DFT results

Compound	Case	Theory	Isotropic ¹³C hyperfine coupling constant [MHz]	¹³C anisotropic hyperfine parameter b (A∥ = a + 2b) [MHz]	∫(ρ↑ − ρ↓) dV over the atom's Voronoi cell [electrons]
cubic diamond (carbon)	Cd on a lattice site, charge -1, spin 1/2, about C3v symmetry, nucleus: C with 4 C at 1.52 to 1.55 Å, 5.38 Å from the atom with the most spin, mean of 3 alike	DD-PBE0 on HSE06 geometries	9.43	1.29	0.009